Calculated properties

Compound, Symmetry, System, Theory, Remark, Surface energy [J/m2]
Ti3CN2, "P-3m1, No. 164", "(10-10) facet, 10.5 Å thick film", r²SCAN, doubtful: it includes the strain energy of another functional's geometry, 3.19